Compound	Space group	System	Method	Remark	Result
RuTi	Pm-3m	lithium diffusion by exchange with a vacancy, on Ti's site, paired with a vacancy of Ti, rich limits set by the pure elements or spontaneous vacancies, ignoring other compounds	RPBE on r²SCAN geometries	the same calculation in r2SCAN missed its lab check; may not be converged with the cell's size; an upper bound; diffusion in real samples may be far faster	E$_a$ for diffusion, equilibrium c$_v$, Ru-rich 4.77 eV; E$_a$ for diffusion, equilibrium c$_v$, Ti-rich 6.25 eV
aqueous acid attack by H$_3$O⁺ on cluster-modeled SiGe (SiH$_2$(OH)-GeH$_3$) with hydrolytic Si-Ge bond rupture	-	3 further explicit waters, etchant at 1 mol/L, direct path with no adduct	ωB97M-V/SMD//B3LYP-D4	this method missed its lab check; probably too high, as the hydronium must stay beside the bond; ωB97M-V's barriers for Ge and SiGe are far above those from measured etch rates	largest free energy barrier at 25 °C measured from the reactants or any preceding minimum 129.7 kJ mol⁻¹; per-bond log10 TST rate (rate in s⁻¹) for 1 M etchant at T = 25 °C -9.9; decimal logarithm of the second-order Eyring rate coefficient per bond in dm³ mol⁻¹ s⁻¹ at 25 °C and infinite dilution -9.9
copper	Fm-3m	adsorbed atomic I on the (111) surface, unreconstructed, with the A step (close-packed, with a square microfacet), on the vicinal (557) surface with terraces 12.4 Å wide, one I per 7.6 Å of step	PBEsol	the same calculation in r2SCAN+rVV10 missed its lab check	step-edge binding energy E$_b$ (most favourable terrace site to most favourable step site, positive for attraction to the step) 0.23 eV; ΔE$_{step}$ per unit step length (I, terrace → step) -30 meV/Å; log₁₀ of the step/terrace Boltzmann population ratio per site at 25 °C (lowest-energy site of each, dilute limit) 3.9; log₁₀ of the step/terrace Boltzmann population ratio per site at 200 °C (lowest-energy site of each, dilute limit) 2.4; log₁₀ of the step/terrace Boltzmann population ratio per site at 400 °C (lowest-energy site of each, dilute limit) 1.7
α-Al2O3	R-3c	Co on Al's site, net spin 2 μB at charge 0 and 3 μB at charge -1, in a metastable form at charge 0	r²SCAN + one-dimensional multiphonon theory with HSE06 coupling	a lower electronic state was found; from an extrapolated curve; other routes probably dominate; such values missed their lab check badly, and real capture can be far faster	direct multiphonon-emission cross section for valence-band hole capture at 300 K, q = -1 1.1e-18 cm²
α-cristobalite SiO$_2$(101) slab terminated by 4.9 single Si–OH groups per nm² of surface	-	etch step (*O)3Si(CH3) + H2O(g) → (*O)2Si(CH3)(OH) + *OH (H2O breaking the Si-O back bond), 1.63 nm² cell	HSE06-D3(BJ)//r²SCAN+rVV10 with a ωB97M-V cluster correction	not checked against measurements	adsorption energy E$_{ads}$ before reaction (negative = exothermic) -0.70 eV
amorphous multicomponent oxide with In, Ga and Zn cations in a mole ratio of 1:3:2	-	O atom (bonded to 1 Ga and 2 Zn; 3.50 Å from the defect) at an O vacancy holding one H (charge -1; as H on metal; the missing O was bonded to 2 Ga and 1 Zn; nearest metals Ga at 1.5 Å, Ga at 1.6 Å, Zn at 2.0 Å, Ga at 3.5 Å and Zn at 3.5 Å)	r2SCAN	such values missed their lab check; a learned potential made the glass; metals trap two of the electrons, and in HSE06 such forms are almost never as stable as charge +1	¹⁷O C_Q 4.54 MHz; electric field gradient asymmetry parameter 0.79
molybdenum (110) with 0.5 monolayer of adsorbed oxygen in threefold hollow sites, forming a (2×1) superstructure	-	one impact of a neutral 50 eV Ar atom, incident along the normal, on a line that passes 0.97 Å from Mo 0.1 Å below the top and 1.70 Å from Mo at the top, slab at 0 K, at the moment of the greatest force on the projectile	r2SCAN	not checked against measurements; one trajectory, not a mean	potential energy change ΔE$_{pot}$ from the resting slab and far-off projectile 24.35 eV
diamond cubic elemental silicon	Fd-3m	$\mathrm{Au_{Si}}$-$\mathrm{In_{Si}}$ complex, charge -1, spin 1/2, about Cs symmetry, nucleus: Si with 4 Si at 2.32 to 2.36 Å, 4.7 Å from the atom with the most spin, mean of 2 alike	r²SCAN on HSE06 geometries	the isotropic part lacks core polarization	A$_{iso}$(²⁹Si) -16.6 MHz; anisotropic HF interaction constant b for ²⁹Si (defined by A∥ = a + 2b) -2.67 MHz
pristine monoclinic HfO$_2$(-111)	-	Br atom (in Br3Si; bonded to Si) of reacted SiBr4 (split into Br3Si (on Hf and O) and Br (on Hf)), coverage 0.76 per nm²	HSE06 ΔSCF on r²SCAN+rVV10 geometries	not checked against measurements; other products may be lower	Br 3d5/2 binding energy shift relative to Br bonded to Si in gas-phase SiBr$_4$ -0.60 eV
an extra In atom in amorphous Ru80P20	-	relaxed from the largest voids, mean over sites	RPBE on r²SCAN geometries	not checked against measurements; a learned potential made the glass; other atoms move most in some hops	saddle-point solution energy of the lowest-barrier hop vs. bulk In 2.74 eV
GaF3(01-12) at its fivefold site	-	ligand transfer F* + BCl3 → Cl* + BFCl2, which hands Cl to a top Ga atom (originally bonded to 5 F; already with 2 Cl in place of as many F), 2.01 nm² cell	RPBE//r²SCAN+rVV10	r2SCAN+rVV10 missed its lab check on barriers; a higher saddle may lie on the way; other bonds change too	E(TS) − E(adsorbed state) 1.26 eV; overall barrier including desorption (largest rise from any state to a later one) 1.34 eV
solid Ga(C19H36N3)Cl2 (C19H36N3 has SMILES CC(C)N(C(=NC1CCCCC1)[N-]C1CCCCC1)C(C)C)	-	molecular crystal, space group C2/c, 2 formula units per primitive cell, hypothetical packing copied from the Al analogue	rev-vdW-DF2	this method missed its lab check on differences between like compounds; this functional's sublimation energies depend on the pseudopotentials	static sublimation energy without vibrational contributions 158.4 kJ mol⁻¹; ΔH$_{subl}$ at 298 K (est., static energy less 2RT) 153.5 kJ mol⁻¹; static sublimation energy without molecular relaxation 163.9 kJ mol⁻¹; single-molecule energy change on optimisation in vacuo from the solid-state geometry -5.5 kJ mol⁻¹
aqueous conversion of [La(HO2)2(OH)(H2O)3] (roughly dodecahedral, singlet, ligand bound by 2 O and 2 OH, protonated at coordinated O ×2) to [La(HO2)2(OH)(H2O)4] (dodecahedral, singlet, ligand bound by 2 O and 1 OH, protonated at O and coordinated O)	-	balanced by liquid water; ligand, in any protonation state: peroxide	ωB97M-V/SMD//B3LYP-D4 with no outer waters	not checked against measurements	standard-state Gibbs free energy change (25 °C) 16.8 kJ mol⁻¹
rutile tin(IV) oxide	P4$_2$/mnm	$\mathrm{Ta_{Sn}}$-$\mathrm{v_{Sn}}$ complex, in its lowest form at each charge	r2SCAN	not checked against measurements	trace of the relaxation volume tensor for q = -3, E$_F$ at the VBM 7.3 Å^3; relaxation volume (charge state -3, electron reservoir at the CBM) -18.4 Å^3; sensitivity of the defect formation energy to biaxial tensile strain in the (001) plane, charge state -3, electron chemical potential at the VBM -174 meV/%; formation energy strain slope, uniaxial tension ∥ [100], q = -3, E$_F$ − E$_{VBM}$ = 0 -35 meV/%
RuO$_2$ on Al/Ru-terminated RuAl(110)	-	-	r²SCAN+rVV10//rev-vdW-DF2	the same calculation in rev-vdW-DF2 missed its lab check; the slab's lower magnetic state isn't used	adsorption energy (negative values indicate binding) -5.75 eV; formation energy referenced to solid Ru and gas-phase H$_2$O and H$_2$ 0.75 eV
amorphous gallium-zinc oxide (1:2 Ga:Zn)	-	interstitial H (charge -1)	r2SCAN	not checked against measurements; a learned potential made the glass; without the cell's charged background, about 0.2 eV higher per unit of positive charge; with the core hole its sign may differ; some sites include a lasting rearrangement of the glass; most sites probably have a lower form	mean of 29 per-site averages of the initial-state O 1s XPS binding energy shift for oxygen within 4 Å of the defect, with respect to the same atoms in its absence -0.11 eV; initial-state O 1s BE shift (avg. over O within 4 Å of the defect vs. same atoms without it, min. of 29 sites) -0.32 eV; highest of 29 per-site averages of the initial-state O 1s XPS binding energy shift for oxygen within 4 Å of the defect, with respect to the same atoms in its absence 0.15 eV
a 4-layer stack of GaS in AbbA BccB AbbA BaaB stacking	-	sites lettered from the bottom, anions in capitals	HSE06 on r²SCAN+rVV10 geometries	not checked against measurements	Γ-point valence band edge referenced to the upper vacuum level -6.269 eV; layer-projected weight of the valence band maximum (VBM) on layer 1 from the bottom 14 %; layer-projected weight of the valence band maximum (VBM) on layer 2 from the bottom 38 %; layer-projected weight of the valence band maximum (VBM) on layer 3 from the bottom 36 %; layer-projected weight of the valence band maximum (VBM) on layer 4 from the bottom 12 %; energy of the conduction band bottom at M with the top-side vacuum level set to zero -3.714 eV
aqueous Ga(OH)2(H2O)-NHGa(OH)2(H2O)	-	before any attack on the bond shown by the dash	ωB97M-V/SMD//B3LYP-D4	-	Wiberg index of the scissile Ga–N bond to the leaving group 0.54; q$_{IAO}$(central Ga) 1.39 e; IAO partial charge of the leaving nitrogen atom -0.96 e; E$_{HOMO}$ -10.765 eV; LUMO energy (may be a diffuse state) 0.337 eV
HBr adsorbed on Ge(100)-(2×1), with one SH and one H on each dimer, and every SH on the same side of the row	-	coverage 0.78 per nm², intact	RPBE-D3//r²SCAN+rVV10	not checked against measurements	E$_{ads}$ (negative for stable adsorption) -0.34 eV
bixbyite yttrium sesquioxide	-	$\mathrm{v_{O}}$-$\mathrm{v_{Y}}$ complex, charge -2, spin 1/2, on the Y site with 6 O at a mean 2.28 Å, about C1 symmetry, nucleus: O with 4 Y at 2.25 to 2.35 Å, 2.35 Å from the atom with the most spin	HSE06	-	site-projected net spin of p character (PAW sphere) 0.010 electrons
NbB2	P6/mmm	Mo migration by the vacancy mechanism, on Nb's site, paired with a vacancy of Nb	RPBE on r²SCAN geometries	the same calculation in r2SCAN missed its lab check	activation energy of diffusion at a fixed vacancy concentration 5.39 eV
hydroxylated bixbyite In$_2$O$_3$(111), with 3.4 bridging OH per nm²	-	reaction O-H* + SiH2Cl2 → O-SiH2Cl* + HCl (first ligand exchange), 1.78 nm² cell	r²SCAN+rVV10	-	position of the slab's highest filled level on the vacuum scale prior to the reaction step -5.78 eV; E$_{LUMO}$ − E$_{vac}$ of the slab before reaction -4.04 eV
amorphous indium-zinc oxide (1:5 In:Zn)	-	O atom (bonded to 4 Zn; 2.70 Å from the defect) at an O vacancy holding one H (charge -1; as H on metal; the missing O was bonded to 2 In and 1 Zn; nearest metals In at 1.7 Å, Zn at 1.8 Å, In at 2.6 Å, Zn at 2.8 Å and In at 3.0 Å)	HSE06 on r²SCAN geometries	such values missed their lab check; a learned potential made the glass; it may ionize in a larger cell; metals trap two of the electrons, and in HSE06 such forms are almost never as stable as charge +1; the sign means little, as η is near 1	¹⁷O C_Q -1.93 MHz
H-terminated Si$_{0.5}$Ge$_{0.5}$(100)-(2×1) (one H per dimer atom) after addition of 3.3 HF per nm²	-	recoil ejection of GeHSiF3 from the surface, kick along the outward normal to the group GeHSiF3 as a whole, which has 2 Ge-Ge bonds to the surface and whose Ge lies 3.13 Å below the highest atom, 1.22 nm² cell at 0 K, one trajectory after a recoil of 6.279 eV	r²SCAN molecular dynamics	-	F$_{restoring}$ on GeHSiF$_3$ at t = 19.3 fs 2.54 eV/Å; F$_{restoring}$ on GeHSiF$_3$ at t = 40.3 fs 2.99 eV/Å; F$_{restoring}$ on GeHSiF$_3$ at t = 64.3 fs 2.84 eV/Å; F$_{restoring}$ on GeHSiF$_3$ at t = 95.8 fs 2.15 eV/Å; F$_{restoring}$ on GeHSiF$_3$ at t = 143.8 fs 1.41 eV/Å; F$_{restoring}$ on GeHSiF$_3$ at t = 224.8 fs 0.05 eV/Å